Simulation summary

With DFT-PBEsol, we obtain for Co5SnAs2 (space group Immm) a calculated band gap of 0.0 eV.

With DFT-PBEsol, we obtain for Rh8Ge (space group I4/mmm) a heat of formation of -0.1 eV per atom.

With DFT (LDA), we obtain for Ni2Pd4Cu3Al3 (space group P3m1) (in the Ni2Pd4Cu3Sn3 lattice) a DOS within ~0.4 eV of E_F of 0.616 states/eV per atom.

With SCAN, we obtain for K2SBr3Cl3 (space group Fmm2) a volume of 28 Å3/atom.